Calculated properties

a tetragonal KNbO3(001) thin film (space group P4mm) with palladium (001) top and bottom electrodes shorted together (17 cation planes thick, ending in KO, fcc Pd strained to fit the film, abrupt single-domain model) was studied in RPBE on r²SCAN+rVV10 geometries (remark: the same calculation in HSE06 missed its lab check), where its electron barrier Φe at the interface with negative bound polarization charge equals 1.30 eV, its Φn (P pointing toward the interface) equals 0.61 eV, its hole injection barrier at the electrode from which the polarization points away equals 0.33 eV and its Schottky barrier for holes ΦBp (P toward the contact) equals 1.02 eV. Ti(NH3)F3* → TiF3* + NH3* on N/Ti-terminated TiN(100) was studied in harmonic transition-state theory on RPBE//rev-vdW-DF2, where its log10 kf(200 °C) in s⁻¹ equals 6.7, its log10 kf(300 °C) in s⁻¹ equals 8.0, its log10 kf(400 °C) in s⁻¹ equals 8.8 and its log₁₀(k_−1/s⁻¹), reverse step, per site with θ = 1 for each reacting adsorbate, T = 300 °C equals 10.4. The reaction [C11H19O2]* + RuO4 → [C11H19O2]O2RuO2* at a full inhibitor layer of 2,2,6,6-tetramethyl-3,5-heptanedione (enol) (bound by Hthd + NH2* → C11H19O2* + NH3; 1.7 per nm²), less one molecule per cell, on amorphous Si3N4 with 4.3 NH2 and 4.3 NH per nm² (1.16 nm² cell) was studied in optB88-vdW//r²SCAN+rVV10 (remark: not checked against measurements; its edge-sharing tetrahedra may be unusually reactive; one patch of a glass that a learned potential made; the reference layer relaxed to a lower form; the slab has a lower form), where its saddle-point energy relative to the isolated reactants equals -0.37 eV, its Ea from the adsorbed state equals 0.52 eV and its final-state energy with products adsorbed, relative to reactants at infinite separation equals -1.24 eV. Within transition-state theory on r²SCAN+rVV10, the reaction [C6H6N]* + HfCp2Cl2 → Cl* + [C6H6N]Hf(C5H5)2Cl* (HfCp2Cl2 = dichlorobis(cyclopentadienyl)hafnium) at a full inhibitor layer of aniline (bound by aniline → C6H6N* + ½ H2; 1.9 per nm²) on clean (0001) surface of ruthenium (A = 1.57 nm², P = 10 Pa) (remark: not checked against measurements; with estimated vibrations) is found to have a log10 of the pre-exponential factor for the reaction from the adsorbed state in s⁻¹ at 250 °C of 13.1 and a log10 of the first-order rate constant for reaction of the adsorbed species, in s⁻¹, at 250 °C of 9.8. Within r²SCAN+rVV10 on rescaled r²SCAN geometries, vacancy-trapped chlorine in platinum (Pt) (Fm-3m) (remark: not checked against measurements; run without spin, though r2SCAN would give the crystal moments; the small cell strains the interstitial, raising its energy) is found to have a base-10 logarithm of the number of vacancies per host atom needed to bind half of the chlorine atoms at 100 °C of -48.7, a base-10 logarithm of the number of vacancies per host atom needed to bind half of the chlorine atoms at 400 °C of -27.7 and a base-10 logarithm of the number of vacancies per host atom needed to bind half of the chlorine atoms at 800 °C of -17.9. interstitial H in a heterostructure of monoclinic HfO2(010) between Pt(111) electrodes (1.7 Å from the terminating plane of the electrode at interface 1, density per area 9.4×10¹³ cm⁻²) was studied in LAK (remark: one site in one model; run without spin), where its Bader electron transfer from the defect to the electrode equals -0.29 and its Q_Bader(H) equals -0.30 e. An In atom (bonded to 5 O; 3.95 Å from the defect) at interstitial H (charge +1; as a hydroxyl; nearest metals Zn at 2.5 Å, Ga at 2.7 Å, In at 2.8 Å, Zn at 2.9 Å and Zn at 3.0 Å) in low-density a-InGaZnO4 model with ρ = 5.53 g·cm⁻³ was studied in LAK on r²SCAN geometries (remark: such values missed their lab check, which had only other elements; a learned potential made the glass), where its ¹¹⁵In NQCC (C_Q) equals 300 MHz. Within r2SCAN, an As-on-O substitution (AsO) in monoclinic gallia (on O bonded to 3 Ga at 1.91 Å on average, magnetization 0 μB per cell at charge +3 and 1 μB per cell at charge +2, not the lowest-energy form at charge +3) (remark: it has rearranged away from the named sites; one charge is never the lowest (negative U); the host also self-traps holes; from an extrapolated curve; such barriers missed their lab check, and real ones can be far lower) is found to have a Marcus hole-capture barrier, q = +2 of 0.00 eV. the Nb grain boundary (bcc, Σ17, symmetric tilt, plane (410), axis [001]) was studied in RPBE (remark: the same calculation in r2SCAN missed its lab check; may depend on the cell's size), where its excess energy of the grain boundary per unit area equals 1.145 J/m^2. Within optB88-vdW//rev-vdW-DF2, MoO(HCl)(NH2)* → MoO(NH2)* + HCl* on the Mo/N-terminated β-Mo2N(001) surface (remark: the same calculation in rev-vdW-DF2 missed its lab check; only an estimate, as no saddle converged; the top lies below the separated reactants or products) is found to have a barrier height from the adsorbed reactant to the transition state of -0.06 eV. N on O's site in amorphous In-Ga-Zn oxide (In:Ga:Zn = 1:1:2) (at an O site originally bonded to Zn at 1.97 Å, In at 2.12 Å, In at 2.17 Å, In at 2.30 Å, Fermi level at the conduction band minimum, against ½N2 and ½O2) was studied in DD-PBE0 (remark: a learned potential made the glass; not checked against measurements, and a related check on crystals missed; one site in one model), where its E_f (q = +1) equals 6.09 eV and its E_f (q = -1) equals 3.27 eV. A Xe atom (no bond to the surface) of reacted XeF2 (split into Xe (with no bond to the surface) and 2 × F (on Al)) on a-Al2O3 functionalized with OH at 7.2 groups/nm² (0.90 nm⁻² coverage) was studied in r²SCAN on r²SCAN+rVV10 geometries (remark: one small patch, and a learned potential made the glass; the surface is metastable, as it has a lower form; other products may be lower), where its Bader effective charge of xenon in the ground state equals 0.02 e, its final-state Bader charge of Xe, including the core-hole charge equals 0.97 e and its extra electrons in the adsorbate's Bader volumes with the core hole relative to the ground state (overestimate of charge transfer) equals 0.06. Within HSE06 on r²SCAN geometries, an O atom (of a hydroxyl; neighbours In at 2.08 Å (which has 5 O), In at 2.13 Å (6 O); H at 0.970 Å; 0.97 Å from the defect) at interstitial H (charge +1; as a hydroxyl; nearest metals In at 2.5 Å, In at 2.7 Å, Ga at 2.7 Å, In at 2.8 Å and In at 2.9 Å) in amorphous phase of In-Ga-Zn-O with 10:1:1 cation stoichiometry (remark: such values missed their lab check; a learned potential made the glass; includes a lasting rearrangement of the glass) is found to have a NQCC C_Q for ¹⁷O of -5.69 MHz and an asymmetry parameter η of the electric field gradient tensor of 0.84. A Hf atom (bonded to 4 Br, and to O of the surface) of intact adsorbed HfBr4 on OH/H-terminated Si(100)-(2×1) (one of each per dimer, all OH on the same side of the dimer row) (0.85 nm⁻² coverage) was studied in r²SCAN+rVV10, where its length of the shortest hafnium–bromine bond equals 2.48 Å, its largest bond length d(Hf–Br) equals 2.51 Å, its Hf–O bond length to the surface equals 2.24 Å and its perpendicular height above the outermost heavy atom of the adsorbate-free substrate equals 1.9 Å. Within RPBE-D3//r²SCAN+rVV10, trimethyl gallium adsorbed on the bare (110) facet of In0.5Ga0.5As (non-dissociative adsorption, θ = 0.69 nm⁻²) (remark: the same calculation in r2SCAN+rVV10 missed its lab check; the alloy is an ordered stand-in; at best metastable, as a reacted form is lower in r2SCAN+rVV10) is found to have an Ead (negative values indicate attraction to the surface) of -0.78 eV. Within PBEsol, one Ru atom adsorbed on two Mo monolayers grown pseudomorphically on Ta(110) (remark: the same calculation in r2SCAN+rVV10 missed its lab check on metal adatoms; the added element's arrangement is assumed) is found to have an adatom adsorption energy, E_ads = E(slab+atom) − E(slab) − E(atom) of -6.941 eV. the reaction Si2H6* + Br* → SiH3SiH2* + HBr* on Si-terminated hexagonal MoSi2(10-11) was studied in rev-vdW-DF2 (remark: not checked against measurements; the surface itself rearranges; a bond is so stretched that an adsorbate may be little more than its pieces), where its reaction energy with each species adsorbed separately equals 0.45 eV. the gas-phase ion-pair formation e⁻ + dmap → (CH3)2NCH2CHCH3⁺ (rearranged) + O⁻ + e⁻ (parent molecule: 1-dimethylamino-2-propoxyl radical) was studied in r²SCAN-D4//ωB97X-D3(BJ) (remark: not checked against measurements), where its thermodynamic threshold (T = 0 K) equals 7.68 eV. a free-standing (100) film of 8 cation layers cut from rock salt (Fm-3m) MgO (at +2% biaxial strain, bare) was studied in r²SCAN+rVV10 (remark: this method missed its lab check), where its Δd_1,2/d_bulk (cation layers counted from the surface, average of both surfaces) equals -1.1 %, its Δd_2,3/d_bulk (cation layers counted from the surface, average of both surfaces) equals 0.3 %, its Δd_3,4/d_bulk (cation layers counted from the surface, average of both surfaces) equals 0.0 % and its Δd_4,5/d_bulk (cation layers counted from the surface, average of both surfaces) equals 0.1 %. An O atom (bonded to 2 In and 2 Zn; 3.12 Å from the defect) at an O vacancy (charge +2; the missing O was bonded to 3 In and 1 Zn; nearest metals Zn at 1.7 Å, In at 2.6 Å, In at 2.7 Å, In at 2.8 Å and Zn at 3.2 Å) in a-In-Zn-O (cation ratio In:Zn = 1:3) was studied in r2SCAN (remark: not checked against measurements; a learned potential made the glass; includes a lasting rearrangement of the glass; without the cell's charged background, about 0.2 eV higher per unit of positive charge; with the core hole its sign may differ), where its initial-state chemical shift of the O 1s binding energy from its mean in the defect-free film equals 0.36 eV and its initial-state ΔBE(O 1s) vs. the same atom without the defect equals 0.27 eV. Within r²SCAN-D4//ωB97X-D3(BJ), the dissociative attachment process e + CFCl → F⁻ + CCl in the gas phase (remark: not checked against measurements) is found to have a thermodynamic threshold (T = 0 K) of 1.65 eV. the tetragonal (P42/nmc) phase of Hf0.5Zr0.5O2 doped with La on 6.25% of cation sites, with 1.56% of the O sites vacant for charge compensation (coherent with the (001) plane of the polar phase at -3% biaxial strain, in its own most stable orientation, one SQS supercell (Hf15Zr15La2O63)) was studied in LDA (remark: the same calculation in r2SCAN+rVV10 missed its lab check; the tetragonal cell is distorted, and is tetragonal only on average), where its energy difference from the polar Pca2_1 film, E − E_film(Pca2_1) equals -18.3 meV per formula unit. W(OH)* → W* + OH* on the W(110) surface was studied in rev-vdW-DF2 (remark: this method missed its lab check), where its barrier height from the adsorbed reactant to the transition state equals 0.86 eV. gaseous InMe2(nPr) (name: dimethyl(propyl)indium) was studied in ωB97M-V without VV10//ωB97X-D3(BJ) (remark: not checked against measurements), where its isotropic static electronic polarizability equals 15.2 Å3. Within r²SCAN+rVV10, a free-standing (211) film of 5 cation layers cut from antipolar orthorhombic (Pbca) HfO2 (indexed on a 10.0 × 5.2 × 5.0 Å cell, with 4 H2O taken up on each face per 89 Å² cell) (remark: not checked against measurements; sensitive to the arrangement of H) is found to have a mean bond length of OH with 2 nearest-neighbour cations at the face of lower vacuum energy of 2.14 Å, an atoms-in-molecules (AIM) charge averaged over OH species bonded to 2 cations on the face with the lower-lying vacuum level of -0.69 e, an avg. bond length of H2O bound to 1 cation (lower-E_vac face) of 2.25 Å and a mean Bader charge on H2O coordinated to 1 cation on the lower-vacuum-level side of 0.03 e. Within r2SCAN, V_Si near the interface of Si0.75Ge0.25 grown pseudomorphically on Si(001) (distance from interface 1 into Si0.75Ge0.25 = 4.8 Å, 4 bonds to Si) (remark: one site in one model; a nearby site is lower; a lower state of another sort isn't counted; includes a wider rearrangement of the stack; the same calculation in HSE06 missed its lab check) is found to have an effective correlation energy U (negative for negative-U behavior), charge state -1 of 0.23 eV. Within HSE06 (partly with r²SCAN force constants) + T-matrix and Boltzmann transport, an Au-on-C substitution (AuC) in 4H-carborundum (4H polytype, C(h) site, q = +1, no phonon-carrier scattering, defect concentration 1×10²⁰ cm⁻³, T = 300 K, RTA) (remark: the same calculation in r2SCAN missed its lab check on dopants that give free carriers; the defect's scattering is probably a little low; from a small supercell, whose images affect the defect strongly) is found to have a phonon frequency at 50% thermal conductivity accumulation of 6.4 THz and a phonon mean free path ℓ at which the normalised accumulated κ is 50% of 64 nm. The band of the bend of OH bonded to Si (mixed with the Si-O stretch of OH bonded to Si; the lower in wavenumber of 2 such; 3 modes per cell) at the reacting site before the step O-H* + SiH3(NiPr2) → O-SiH3* + HNiPr2 on α-cristobalite SiO2(101) with 4.9 single silanols per nm² (1.6 nm² cell) was studied in r²SCAN+rVV10 (remark: such values missed their lab check in r2SCAN+rVV10), where its intensity-weighted band center in the harmonic approximation equals 912 1/cm and its ν̃_harm with H replaced by ²H equals 779 1/cm. SiH2I2/NiSi2(111) (Si-terminated) was studied in rev-vdW-DF2 (remark: this method missed its lab check on binding energies), where its harmonic Gibbs free energy of adsorption at 10 Pa and 200 °C equals 0.75 eV, its harmonic Gibbs free energy of adsorption at 10 Pa and 300 °C equals 1.00 eV and its harmonic Gibbs free energy of adsorption at 10 Pa and 400 °C equals 1.26 eV. the aqueous cleavage of the Si-O bond of Si(OH)-O at a corner of the cage Si4O6, whose other corners bear H (a cluster model of SiO2) by HF2⁻ (3 further explicit waters, etchant at 1 mol/L, associative path) was studied in r²SCAN-D4/SMD//B3LYP-D4 (remark: this method missed its lab check; the change with temperature is unreliable), where its log10(k_Eyring/s⁻¹) per bond at 80 °C with 1 mol/L etchant equals 7.5. Within ωB97M-V//ωB97X-D3(BJ), the gas-phase dissociative ionization e⁻ + InMe2Et → InMeEt + CH3⁺ + 2 e⁻ (remark: not checked against measurements) is found to have a thermodynamic threshold (T = 0 K) of 12.45 eV. the gas-phase abstraction Ir(acac)(cod) + H → Ir(CH3C(O)CHC(CH2)O)(cod) + H2 (acac: acetylacetonate, cod: 1,5-cyclooctadiene) was studied in PW6B95-D3(BJ)//ωB97X-D3(BJ) (remark: the same calculation in ωB97M-V missed its lab check on transition metals' reaction enthalpies), where its ΔrH(298 K) equals -45.1 kJ/mol.